{"formula": "a-InZnO (In:Zn = 1:2)", "case": "O atom (bonded to 2 In and 2 Zn; 2.53 Å from the defect) at an O vacancy with one H 2.4 Å away (charge -1; as H on metal; the missing O was bonded to 2 In and 2 Zn; the metals nearest to the vacant site are In at 1.8 Å, Zn at 2.2 Å, In at 2.4 Å, Zn at 2.4 Å and Zn at 3.5 Å)", "xc": "DFT-r2SCAN", "remark": "such values missed their lab check; a learned potential made the glass; it may ionize in a larger cell; metals trap two of the electrons, and in HSE06 such forms are almost never as stable as charge +1", "¹⁷O NMR quadrupolar coupling parameter C_Q [MHz]": 2.74, "EFG tensor asymmetry": 0.17}
{"formula": "Ru/o-Hf0.5Zr0.5O2/Ru stack in short circuit ((001)-oriented Pca2_1 film, (0001)-oriented metal)", "case": "8 cation planes thick, ordered alloy, hcp Ru strained to fit the film, abrupt single-domain model, polarization counted from cubic fluorite, polarized from bottom to top, with one O vacancy in the outermost layer at the top interface, one per 79 Å², neutral cell", "xc": "PBEsol with a finer k-mesh on r2SCAN+rVV10 geometries", "remark": "not checked against measurements; the electrode is strained by up to 5.9%", "defect formation energy of the vacancy (chemical potential from O2 at 0 K, no correction applied) [eV]": 3.79}
{"formula": "wurtzite aluminum nitride", "case": "Zn-Be pair (Zn_Al–Be_Al), charge -1, spin 1/2, about Cs symmetry, nucleus: Al with 4 N at 1.87 to 1.90 Å, 1.9 Å from the atom with the most spin, mean of 2 alike", "xc": "DD-PBE0 on HSE06 geometries", "remark": "the isotropic part lacks core polarization", "²⁷Al isotropic hyperfine coupling constant [MHz]": -25.4, "²⁷Al dipolar hyperfine coupling b (A_∥ = a_iso + 2b) [MHz]": 0.92}
{"formula": "interstitial oxygen close to the interface between SiO2 and GaN(1-100)", "case": "0.7 Å into the amorphous SiO2 from interface 1, bonded to 2 Ga + 1 Si at charge +2, bonded to 1 Ga + 1 Si at charge -2", "xc": "DFT-HSE06", "remark": "one site in one model; includes a wider rearrangement of the stack; the defect moves or rebonds away from this site; this method missed its lab check", "effective Hubbard correlation energy U of the defect at charge +1 [eV]": 0.04, "effective Hubbard correlation energy U of the defect at charge 0 [eV]": 2.09}
{"formula": "reaction SiH2Cl2* → SiHCl2* + H* on Si-terminated CoSi2(111) precovered with 2.7 Me-amd per nm²", "case": "1.49 nm² cell, Me-amd: N,N'-dimethylacetamidinate", "xc": "optB88-vdW//rev-vdW-DF2", "remark": "the same calculation in rev-vdW-DF2 missed its lab check on clean surfaces' barriers; the layer rearranges into a lower form than its reference; the layer has a lower arrangement that the search missed", "reverse activation barrier from the separately adsorbed products [eV]": 0.75}
{"formula": "α-cristobalite SiO2(101) slab bearing 4.9 single silanols (≡Si-OH) per square nanometer of surface", "case": "band of the bend of CH bonded to two C and Ru (the 3rd highest in wavenumber of 3 such; 5 modes per cell) at the reacting site before the step O-Ru(EtCp)* + N2H4 → O-Ru(NHNH2)* + EtCpH (earlier: Ru(EtCp)(dmpd) binds at O-H and loses dmpd as Hdmpd; dmpd = 2,4-dimethylpentadienyl), 1.6 nm² cell", "xc": "r2SCAN+rVV10", "remark": "not checked against measurements", "infrared intensity per cell for polarization perpendicular to the surface [km/mol]": 45}
{"formula": "a-InZnO (In:Zn = 1:1)", "case": "In atom (bonded to 5 O; to 6 O without the defect; 1.86 Å from the defect) at an O vacancy with one H 3.4 Å away (charge -1; as H on metal; the missing O was bonded to 3 In and 1 Zn; the metals nearest to the vacant site are Zn at 1.6 Å, In at 1.9 Å, In at 1.9 Å, In at 2.8 Å and In at 3.4 Å)", "xc": "DFT-r2SCAN", "remark": "not checked against measurements; a learned potential made the glass; it may ionize in a larger cell; metals trap two of the electrons, and in HSE06 such forms are almost never as stable as charge +1; without the cell's charged background, about 0.2 eV higher per unit of positive charge; with the core hole its sign may differ", "In 1s binding energy shift in the initial-state approximation, relative to the In mean in the pristine film [eV]": 0.44, "initial-state indium 1s core-electron binding energy minus that of the same atom without the defect [eV]": 0.31}
{"formula": "a-InGaO (In:Ga = 1:2)", "case": "Ga atom (bonded to 4 O at 1.84 to 1.91 Å), defect-free, quenched sample 4", "xc": "DFT-r2SCAN", "remark": "such values missed their lab check; a learned potential made the glass", "C_Q(⁷¹Ga) [MHz]": 19.0, "EFG tensor asymmetry": 0.65}
{"formula": "a-GaZnO (Ga:Zn = 1:5)", "case": "Zn atom (neighbours O at 1.93, 1.95 and 1.98 Å; H at 1.67 Å; nearest metal Zn at 2.55 Å; 1.67 Å from the defect) at an O vacancy holding one H (charge +1; as H on metal; the missing O was bonded to 5 Zn; nearest metals Zn at 2.1 Å, Zn at 2.1 Å, Zn at 2.4 Å, Zn at 2.4 Å and Zn at 2.8 Å)", "xc": "HSE06 on r2SCAN geometries", "remark": "such values missed their lab check; a learned potential made the glass", "C_Q(⁶⁷Zn) [MHz]": 20.7, "EFG tensor asymmetry": 0.54}
{"formula": "germanium (Ge)", "sg": "Fd-3m, #227", "case": "Au replacing Ge at a full screw dislocation, Burgers vector 1/2⟨110⟩, line along ⟨110⟩, core structure: glide set, reconstructed with a double period, one defect per 16.1 Å of line", "xc": "HSE06 on r2SCAN geometries", "remark": "the same calculation in r2SCAN missed its lab check in Si; an electronic state is unsure", "defect–dislocation interaction energy, attraction counted as positive, Fermi energy 0.17 eV above the valence band edge [eV]": 1.51, "defect–dislocation interaction energy, attraction counted as positive, Fermi energy 0.42 eV above the valence band edge [eV]": 1.53}
{"formula": "a-GaZnO (Ga:Zn = 1:1)", "case": "O atom (bonded to 1 Ga and 3 Zn; to 2 Ga and 2 Zn without the defect; 4.00 Å from the defect) at an O vacancy with one H 3.9 Å away (charge -1; as H on metal; the missing O was bonded to 3 Ga; the metals nearest to the vacant site are Ga at 1.3 Å, Ga at 1.5 Å, Zn at 1.8 Å, Zn at 3.2 Å and Zn at 3.3 Å)", "xc": "DFT-r2SCAN", "remark": "such values missed their lab check; a learned potential made the glass; metals trap two of the electrons; the sign means little, as η is near 1", "¹⁷O NMR quadrupolar coupling parameter C_Q [MHz]": -2.56, "EFG tensor asymmetry": 0.98}
{"formula": "clean RuAl(110) surface", "case": "ordered monolayer of the carboxylic acid C7H6O2 (R-COOH → RCOO* + ½ H2, R = phenyl), 3.99 molecules per nm², 2 per cell", "xc": "r2SCAN+rVV10 on rev-vdW-DF2 geometries", "remark": "not checked against measurements; r2SCAN+rVV10's magnetism here may be an artefact", "average reaction energy per adsorbate (uncoated surface and gas as reference, negative = favourable) [eV]": -1.76, "bare-substrate work function [eV]": 4.81}
{"formula": "Si vacancy with 3 N in place of 3 C beside it near the interface of nitrided SiO2 on the polar faces of 4H-SiC", "case": "3.2 Å into the 4H-SiC from interface 1, the Si face, (0001), of 4H-SiC against nitrided SiO2", "xc": "DFT-HSE06", "remark": "one site in one model; shallow levels aren't counted", "equilibrium charge state for E_F = E_VBM of 4H-SiC [e]": 1, "q(E_F = E_C), 4H-SiC [e]": -1}
{"formula": "hydrogen-terminated 4H-SiC(000-1) with one C-H bond per top-layer C atom", "case": "etch step (*Si)2CH2 + H(g) → (*Si)CH3 + *Si• (H• breaking the C-Si back bond, from the C side; once the site has reacted with 1 H2), 0.98 nm² cell", "xc": "transition-state theory on HSE06-D3(BJ)//r2SCAN+rVV10", "remark": "this method missed its lab check on barriers; a lower path may exist; for an etchant aimed at that atom, though a free one may go elsewhere; on the hexagonally stacked one of this polytype's two terraces; semilocal DFT tends to lower or remove radicals' barriers", "log10(r/s⁻¹) for barrier crossing per vacant site from the gas at 1 Torr and 25 °C": -2.1, "log10(r/s⁻¹) for barrier crossing per vacant site from the gas at 1 Torr and 250 °C": 1.0, "log10(r/s⁻¹) for barrier crossing per vacant site from the gas at 1 Torr and 600 °C": 2.7}
{"formula": "heavily sulfur-doped GaSb (F-43m, 1.1×10²¹ dopant atoms/cm³ on 6.25% of the antimony sites)", "case": "periodic array of neutral dopants, at the undoped r2SCAN+rVV10 lattice, no spin-orbit coupling", "xc": "TASK on r2SCAN geometries", "remark": "the same calculation in HSE06 missed its lab check", "Moss–Burstein shift from rigid-band filling of the pure host to the same electron concentration [eV]": 0.775, "optical effective mass m*_opt from rigidly filling the undoped host's conduction band with as many electrons [m_0]": 0.204, "unscreened Drude plasma frequency of the pure host with equivalent rigid-band electron doping [eV]": 2.73}
{"formula": "MgO", "sg": "Fm-3m", "case": "Ga on Mg's site next to a vacancy of Mg, charge 0, spin 1/2, about Cs symmetry, nucleus: O with 5 Mg at 2.00 to 2.05 Å, 3.05 Å from the atom with the most spin", "xc": "DFT-HSE06", "remark": "HSE06, which gave the structure, may spread the hole too far", "N_p↑ − N_p↓ in the atom's PAW sphere [electrons]": 0.031}
{"formula": "Dy2O3", "sg": "Ia-3", "case": "Ni on Dy's site, on the 8a site with 6 O neighbours at a mean 2.28 Å", "xc": "DFT-r2SCAN", "remark": "this charge state isn't settled", "Bader charge on Ni for defect charge state q = +3 [e]": 1.53}
{"formula": "bare wurtzite ZnO(10-10)", "case": "ordered monolayer of the sulfonic acid C8H18O3S (R-SO3H → RSO3* + H*, R = octyl, H* on a surface anion), 2.98 molecules per nm², 1 per cell", "xc": "rev-vdW-DF2", "remark": "not checked against measurements", "average reaction energy per adsorbate (uncoated surface and gas as reference, negative = favourable) [eV]": -3.34, "grafting energy per unit area from the vapour onto the ungrafted surface (negative = favourable) [eV/nm²]": -10.0}
{"formula": "α-Al2O3", "sg": "R-3c", "case": "Zr on Al's site next to Zr on Al's site, charge 0, atom: O with 2 Al at 1.83 Å and 2 Zr at 2.17 Å, 2.2 Å from the defect", "xc": "DFT-r2SCAN", "remark": "the ground state's spin is unsure", "ground-state q_Bader(O) [e]": -1.54, "Δq_Bader(O) relative to the pristine bulk [e]": 0.13}
{"formula": "pristine rutile GeO2(110) after adsorption of 8.4 HCl/nm²", "case": "1.07 nm² cell", "xc": "r2SCAN+rVV10", "remark": "from a provisional projection; sensitive to the slab's thickness", "avg. ICOHP (Ge–O back bonds, intact), before modification, surface Ge binding 1 added Cl [eV]": -6.25, "post-modification mean ICOHP of surviving back bonds to O at surface Ge bonded to 1 added Cl [eV]": -5.36}
{"formula": "monoclinic (P21/c) HfO2 with La on 12.5% of the cation sites and compensating vacancies on 3.12% of the O sites, with the dopants filling adjacent cation planes in turn, normal to the polar phase's b axis", "case": "stress-free, Hf28La4O62 cell", "xc": "DFT-HSE06", "mean static relative permittivity at constant strain": 19.2, "smallest principal component of the clamped static dielectric tensor": 16.8, "ε_2^S (static, ε_1^S ≤ ε_2^S ≤ ε_3^S, principal values)": 19.7, "largest principal static dielectric constant at fixed strain": 21.2}
{"formula": "amorphous indium gallium zinc oxide with an atomic ratio of In:Ga:Zn = 3:2:1", "case": "H atom (of a hydroxyl; nearest O at 0.980 and 2.06 Å; its O has Ga at 1.96 Å (which has 4 O), Zn at 2.07 Å (4 O), Ga at 2.09 Å (4 O)) at interstitial H (charge -1; as a hydroxyl; nearest metals Ga at 2.3 Å, Ga at 2.6 Å, Zn at 2.6 Å, Ga at 2.7 Å and In at 2.9 Å)", "xc": "LAK on r2SCAN geometries", "remark": "such values missed their lab check, which had only other elements; a learned potential made the glass; it may ionize in a larger cell; metals trap two of the electrons, and in HSE06 such forms are almost never as stable as charge +1", "nuclear quadrupole coupling constant C_Q of ²H [MHz]": 0.251, "EFG tensor asymmetry": 0.05}
{"formula": "a-CaMgSi2O6", "case": "reaction Mg-O + NH3 → Mg-NH2 + H-O of one molecule with one Mg-O bond, at one 2.19 Å bond picked as typical, with the attacked Mg bonded to 6 O, and the leaving O to 1 Si, 2 Mg and 1 Ca at angles of 93°, 113° and 138° to the bond", "xc": "PBE0-D3(BJ) on r2SCAN+rVV10 geometries", "remark": "barely checked against measurements; a learned potential made the glass; other bonds change too; probably about 0.2 eV too low, to judge by coupled cluster on molecules; the search is unsure in glasses with a metal; includes the molecule's move from another atom, where it may react more easily", "E_TS − E(lowest state of the molecule beside the bond) [eV]": 2.04}
{"formula": "pristine monoclinic HfO2(-111)", "case": "F atom (bonded to Xe) of intact adsorbed XeF2, coverage 0.76 per nm²", "xc": "r2SCAN+rVV10", "remark": "at best metastable, as a reacted form is lower", "bonded F–Xe distance [Å]": 1.96, "height relative to the topmost heavy atom of the surface before adsorption [Å]": 3.3}